Simulation summary

compound  symmetry  theory  remark  energy of mixing from Cs2AuAs and Cs2AuP in the Cmcm structure [meV/atom]
Au₂Cs₄AsP  Amm2  r2SCAN+D3(BJ)  doubtful: it includes the strain energy of another functional's geometry  -0.450